Relaxed structures from a DFT study of (CH3)2NNH2 adsorbed on Mo(110) precovered with 10.7 F per nm²

They can include metastable forms and reference structures, such as a clean host or a free molecule. Learned potentials proposed many of the starting structures, and made any amorphous part.

A slab (C2F12H8Mo64N2), relaxed in rev-vdW-DF2 with the first 32 atoms held:
88
Lattice="10.9074 0 0 -3.6358 10.2836 0 0 0 25" pbc="T T F"
Mo 0 0 6
Mo 2.727 0 6
Mo 5.454 0 6
Mo 8.181 0 6
Mo -0.909 2.571 6
Mo 1.818 2.571 6
Mo 4.545 2.571 6
Mo 7.272 2.571 6
Mo -1.818 5.142 6
Mo 0.909 5.142 6
Mo 3.636 5.142 6
Mo 6.363 5.142 6
Mo -2.727 7.713 6
Mo 0 7.713 6
Mo 2.727 7.713 6
Mo 5.454 7.713 6
Mo 0.909 1.285 8.226
Mo 3.636 1.285 8.226
Mo 6.363 1.285 8.226
Mo 9.089 1.285 8.226
Mo 0 3.856 8.226
Mo 2.727 3.856 8.226
Mo 5.454 3.856 8.226
Mo 8.181 3.856 8.226
Mo -0.909 6.427 8.226
Mo 1.818 6.427 8.226
Mo 4.545 6.427 8.226
Mo 7.272 6.427 8.226
Mo -1.818 8.998 8.226
Mo 0.909 8.998 8.226
Mo 3.636 8.998 8.226
Mo 6.363 8.998 8.226
Mo -0.883 2.563 10.417
Mo 4.535 2.564 10.441
Mo 7.287 2.58 10.423
Mo 2.718 7.72 10.433
Mo -3.622 10.257 10.419
Mo 1.813 2.591 10.461
Mo -1.789 5.149 10.482
Mo 0.92 5.146 10.51
Mo 3.658 5.143 10.468
Mo 6.365 5.127 10.478
Mo -2.733 7.736 10.483
Mo -0.013 7.736 10.475
Mo 5.459 7.72 10.452
Mo -0.889 10.279 10.492
Mo 1.839 10.277 10.543
Mo 4.56 10.258 10.479
Mo 9.142 1.21 12.546
Mo 0.879 1.292 12.569
Mo 3.651 1.394 12.618
Mo 6.334 1.387 12.594
Mo 8.302 3.716 12.584
Mo 2.839 3.754 12.588
Mo -1.012 6.357 12.611
Mo 4.462 6.441 12.573
Mo 7.262 6.408 12.613
Mo 1.747 6.455 12.604
Mo 5.64 3.834 12.667
Mo -1.795 9.056 12.713
Mo -0.118 3.752 12.842
Mo 3.725 8.829 12.769
Mo 0.948 8.861 12.751
Mo 6.441 8.993 12.75
F 4.941 0.54 14.043
F 7.669 0.679 14.069
F 2.984 5.528 14.059
F 0.326 5.563 14.084
F 5.716 5.68 14.07
F 7.065 3.526 14.288
F 8.572 6.38 14.277
F 2.347 8.511 14.331
F -0.458 8.857 14.321
F 3.32 2.643 14.393
F 5.15 8.691 14.361
F -3.12 9.05 14.38
N 0.884 1.629 14.798
H 1.875 1.8 15.041
H 9.239 1.783 15.147
N 0.155 2.881 15.079
H 0.519 0.853 15.372
H 1.892 4.008 15.596
C 9.779 2.536 15.732
H 9.159 3.439 15.797
C 0.936 3.711 16.036
H 0.351 4.608 16.263
H 9.971 2.138 16.746
H 1.109 3.135 16.961

A slab (C2F12H8Mo64N2), relaxed in rev-vdW-DF2 with the first 32 atoms held:
88
Lattice="10.9074 0 0 -3.6358 10.2836 0 0 0 25" pbc="T T F"
Mo 0 0 6
Mo 2.727 0 6
Mo 5.454 0 6
Mo 8.181 0 6
Mo -0.909 2.571 6
Mo 1.818 2.571 6
Mo 4.545 2.571 6
Mo 7.272 2.571 6
Mo -1.818 5.142 6
Mo 0.909 5.142 6
Mo 3.636 5.142 6
Mo 6.363 5.142 6
Mo -2.727 7.713 6
Mo 0 7.713 6
Mo 2.727 7.713 6
Mo 5.454 7.713 6
Mo 0.909 1.285 8.226
Mo 3.636 1.285 8.226
Mo 6.363 1.285 8.226
Mo 9.089 1.285 8.226
Mo 0 3.856 8.226
Mo 2.727 3.856 8.226
Mo 5.454 3.856 8.226
Mo 8.181 3.856 8.226
Mo -0.909 6.427 8.226
Mo 1.818 6.427 8.226
Mo 4.545 6.427 8.226
Mo 7.272 6.427 8.226
Mo -1.818 8.998 8.226
Mo 0.909 8.998 8.226
Mo 3.636 8.998 8.226
Mo 6.363 8.998 8.226
Mo 5.45 0.004 10.424
Mo -1.793 5.132 10.425
Mo 3.643 5.127 10.415
Mo -3.612 10.279 10.414
Mo 8.17 0.011 10.452
Mo 1.802 2.578 10.482
Mo 4.565 2.576 10.485
Mo 7.265 2.571 10.519
Mo 9.996 2.568 10.475
Mo 0.922 5.129 10.493
Mo 6.386 5.144 10.463
Mo -2.719 7.709 10.464
Mo 0.005 7.722 10.525
Mo 2.725 7.7 10.48
Mo 5.479 7.69 10.478
Mo -0.902 10.263 10.47
Mo 3.722 1.19 12.452
Mo 3.558 9.078 12.51
Mo 9.206 1.121 12.605
Mo 5.362 3.83 12.603
Mo -0.923 6.409 12.614
Mo 4.592 6.392 12.633
Mo 6.369 9.012 12.585
Mo 0.854 1.266 12.69
Mo -0.05 3.756 12.703
Mo 2.767 3.893 12.709
Mo 8.224 3.936 12.685
Mo 2.073 6.305 12.66
Mo 7.46 6.288 12.659
Mo -1.812 9.081 12.688
Mo 0.969 9.02 12.812
Mo 6.418 1.101 12.902
F 0.337 5.527 14.046
F 4.798 8.227 14.011
F 1.335 2.937 14.123
F 6.776 3.255 14.082
F -0.608 8.052 14.097
F 7.562 8.076 14.058
F 5.958 5.899 14.183
F 1.901 7.665 14.237
F 1.509 0.163 14.335
F 4.038 3.51 14.348
F 9.469 3.611 14.32
F 8.084 1.088 14.358
N 5.486 1.17 14.969
H 4.754 1.898 15.031
N 1.302 10.178 15.415
H 3.249 9.347 15.535
H 6.241 1.477 15.609
H 3.028 0.73 15.783
C 2.359 9.479 16.161
C 3.781 0.122 16.296
H 1.986 8.494 16.459
H -0.307 9.431 16.522
H 2.631 10.062 17.064
H 4.091 0.615 17.237

A slab (C2F12H8Mo64N2), relaxed in rev-vdW-DF2 with the first 32 atoms held:
88
Lattice="10.9074 0 0 -3.6358 10.2836 0 0 0 25" pbc="T T F"
Mo 0 0 6
Mo 2.727 0 6
Mo 5.454 0 6
Mo 8.181 0 6
Mo -0.909 2.571 6
Mo 1.818 2.571 6
Mo 4.545 2.571 6
Mo 7.272 2.571 6
Mo -1.818 5.142 6
Mo 0.909 5.142 6
Mo 3.636 5.142 6
Mo 6.363 5.142 6
Mo -2.727 7.713 6
Mo 0 7.713 6
Mo 2.727 7.713 6
Mo 5.454 7.713 6
Mo 0.909 1.285 8.226
Mo 3.636 1.285 8.226
Mo 6.363 1.285 8.226
Mo 9.089 1.285 8.226
Mo 0 3.856 8.226
Mo 2.727 3.856 8.226
Mo 5.454 3.856 8.226
Mo 8.181 3.856 8.226
Mo -0.909 6.427 8.226
Mo 1.818 6.427 8.226
Mo 4.545 6.427 8.226
Mo 7.272 6.427 8.226
Mo -1.818 8.998 8.226
Mo 0.909 8.998 8.226
Mo 3.636 8.998 8.226
Mo 6.363 8.998 8.226
Mo 2.691 0.003 10.426
Mo 4.54 2.559 10.422
Mo 7.272 2.572 10.447
Mo -2.703 7.697 10.442
Mo 2.732 7.693 10.422
Mo 5.469 7.714 10.421
Mo -0.006 0.016 10.496
Mo 8.145 0.034 10.54
Mo -0.877 2.545 10.467
Mo 1.804 2.554 10.45
Mo 0.899 5.141 10.469
Mo 3.633 5.153 10.516
Mo 6.321 5.17 10.534
Mo 9.055 5.172 10.464
Mo -0.003 7.696 10.467
Mo 1.819 10.28 10.463
Mo 3.627 1.311 12.516
Mo 8.247 3.786 12.537
Mo -0.039 3.915 12.524
Mo 6.426 8.936 12.509
Mo 0.907 9.034 12.522
Mo 5.446 3.736 12.644
Mo 2.728 3.778 12.612
Mo 3.712 8.901 12.598
Mo -1.759 9.073 12.629
Mo -0.911 6.39 12.716
Mo 1.763 6.463 12.714
Mo 4.474 6.572 12.744
Mo 6.243 1.387 12.806
Mo 9.029 1.465 12.802
Mo 7.255 6.608 12.759
Mo 0.912 1.224 12.906
F 6.945 4.325 14.069
F 2.354 9.509 14.089
F 5.154 9.526 14.09
F 1.215 3.297 14.151
F 4.112 4.161 14.206
F -2.27 6.457 14.333
F 3.068 6.58 14.33
F 5.822 6.643 14.333
F 4.621 1.392 14.382
F 10.346 1.357 14.41
F 7.573 1.537 14.376
F 0.433 6.291 14.351
N 1.869 0.631 14.897
N -1.732 9.445 15.006
H 2.83 0.98 15.051
H 0.375 9.425 15.303
H 7.064 9.412 15.279
H 1.268 1.02 15.644
H -0.491 7.929 15.767
H 7.938 7.931 15.78
C -2.94 9.024 15.76
C -0.533 9.024 15.772
H -2.88 9.413 16.793
H -0.598 9.395 16.811

A slab (C2F12H8Mo64N2), relaxed in rev-vdW-DF2 with the first 32 atoms held:
88
Lattice="10.9074 0 0 -3.6358 10.2836 0 0 0 25" pbc="T T F"
Mo 0 0 6
Mo 2.727 0 6
Mo 5.454 0 6
Mo 8.181 0 6
Mo -0.909 2.571 6
Mo 1.818 2.571 6
Mo 4.545 2.571 6
Mo 7.272 2.571 6
Mo -1.818 5.142 6
Mo 0.909 5.142 6
Mo 3.636 5.142 6
Mo 6.363 5.142 6
Mo -2.727 7.713 6
Mo 0 7.713 6
Mo 2.727 7.713 6
Mo 5.454 7.713 6
Mo 0.909 1.285 8.226
Mo 3.636 1.285 8.226
Mo 6.363 1.285 8.226
Mo 9.089 1.285 8.226
Mo 0 3.856 8.226
Mo 2.727 3.856 8.226
Mo 5.454 3.856 8.226
Mo 8.181 3.856 8.226
Mo -0.909 6.427 8.226
Mo 1.818 6.427 8.226
Mo 4.545 6.427 8.226
Mo 7.272 6.427 8.226
Mo -1.818 8.998 8.226
Mo 0.909 8.998 8.226
Mo 3.636 8.998 8.226
Mo 6.363 8.998 8.226
Mo 8.178 0.015 10.419
Mo -0.868 2.559 10.45
Mo 1.82 2.563 10.443
Mo 7.256 2.581 10.401
Mo -1.813 5.143 10.444
Mo 0.922 5.125 10.417
Mo 6.356 5.139 10.444
Mo 0.008 7.692 10.391
Mo 5.435 7.7 10.428
Mo 4.563 2.556 10.534
Mo 3.65 5.142 10.525
Mo 2.732 7.71 10.548
Mo 8.163 7.704 10.482
Mo -3.629 10.27 10.502
Mo -0.92 10.264 10.461
Mo 5.463 -0.001 10.557
Mo 9.024 1.401 12.505
Mo 8.257 3.903 12.53
Mo 0.089 3.779 12.636
Mo 2.674 3.832 12.636
Mo -0.842 6.337 12.583
Mo 7.252 6.525 12.62
Mo -1.637 8.916 12.599
Mo 6.269 9.001 12.622
Mo 3.537 1.373 12.686
Mo 5.637 3.862 12.726
Mo 4.677 6.419 12.74
Mo 1.642 6.453 12.665
Mo 0.762 8.969 12.728
Mo 3.806 8.995 12.718
Mo 6.577 1.337 12.765
Mo 1.053 1.261 12.859
F 2.871 5.457 14.046
F 9.957 0.328 14.079
F 8.503 5.567 14.087
F 4.375 0.197 14.195
F 7.102 7.931 14.218
F 3.42 2.791 14.332
F 5.372 5.164 14.331
F 4.213 7.69 14.323
F 1.544 7.837 14.284
F -2.089 10.02 14.323
F 3.318 10.235 14.312
F 6.07 2.563 14.356
N 0.812 2.159 14.936
N 0.026 3.4 15.022
H 9.082 2.335 15.066
H 1.787 2.372 15.207
H 0.436 1.445 15.58
H 1.743 4.543 15.557
C 9.628 3.085 15.651
H 9.037 4.006 15.693
C 0.719 4.375 15.902
H 0.172 5.325 15.852
H 9.792 2.707 16.678
H 0.727 4.006 16.943

A slab (F12Mo64), relaxed in rev-vdW-DF2 with the first 32 atoms held:
76
Lattice="10.9074 0 0 -3.6358 10.2836 0 0 0 25" pbc="T T F"
Mo 0 0 6
Mo 2.727 0 6
Mo 5.454 0 6
Mo 8.181 0 6
Mo -0.909 2.571 6
Mo 1.818 2.571 6
Mo 4.545 2.571 6
Mo 7.272 2.571 6
Mo -1.818 5.142 6
Mo 0.909 5.142 6
Mo 3.636 5.142 6
Mo 6.363 5.142 6
Mo -2.727 7.713 6
Mo 0 7.713 6
Mo 2.727 7.713 6
Mo 5.454 7.713 6
Mo 0.909 1.285 8.226
Mo 3.636 1.285 8.226
Mo 6.363 1.285 8.226
Mo 9.089 1.285 8.226
Mo 0 3.856 8.226
Mo 2.727 3.856 8.226
Mo 5.454 3.856 8.226
Mo 8.181 3.856 8.226
Mo -0.909 6.427 8.226
Mo 1.818 6.427 8.226
Mo 4.545 6.427 8.226
Mo 7.272 6.427 8.226
Mo -1.818 8.998 8.226
Mo 0.909 8.998 8.226
Mo 3.636 8.998 8.226
Mo 6.363 8.998 8.226
Mo 4.534 2.546 10.437
Mo -0.902 2.56 10.437
Mo 1.803 2.554 10.448
Mo -2.707 7.689 10.432
Mo 2.731 7.698 10.43
Mo 5.467 7.709 10.429
Mo -0.921 10.279 10.429
Mo 5.446 0.01 10.49
Mo 8.142 0.034 10.526
Mo 10.875 0.022 10.469
Mo 7.275 2.57 10.451
Mo 0.893 5.15 10.504
Mo 3.615 5.16 10.541
Mo 6.314 5.168 10.526
Mo 9.053 5.164 10.463
Mo 0.007 7.682 10.453
Mo 8.263 3.824 12.532
Mo 0.9 9.029 12.536
Mo 6.438 8.954 12.516
Mo -1.787 9.065 12.526
Mo 0.93 1.193 12.628
Mo 5.468 3.785 12.619
Mo -0.069 3.93 12.558
Mo 3.71 8.928 12.6
Mo 3.529 1.369 12.678
Mo 2.742 3.732 12.656
Mo 6.251 1.433 12.799
Mo 9.064 1.446 12.782
Mo -0.922 6.44 12.766
Mo 1.744 6.567 12.768
Mo 4.467 6.605 12.779
Mo 7.255 6.609 12.781
F 6.964 4.474 14.027
F 5.192 9.729 14.022
F 4.173 4.406 14.122
F 2.368 9.623 14.053
F 1.331 4.133 14.151
F 4.715 1.487 14.35
F -0.307 1.555 14.265
F 7.618 1.686 14.342
F -2.273 6.657 14.344
F 5.823 6.755 14.34
F 0.384 6.591 14.371
F 3.049 6.693 14.354
